{"formula": "low-density amorphous structure of InGaZnO4 at 5.24 grams per cubic centimetre", "case": "Zn atom (with a share of the trapped electrons; neighbours O at 1.90, 1.98 and 2.20 Å; nearest metal Ga at 2.51 Å; 1.75 Å from the defect) at an O vacancy (charge 0; the missing O was bonded to 1 Ga and 3 Zn; nearest metals Ga at 1.6 Å, Zn at 1.7 Å, Zn at 2.5 Å, Zn at 2.6 Å and Zn at 3.7 Å)", "xc": "LAK ΔSCF on r²SCAN geometries", "remark": "not checked against measurements; a learned potential made the glass", "core-level Zn 2p binding-energy shift (relative to its element's mean in the defect-free film) [eV]": -0.19}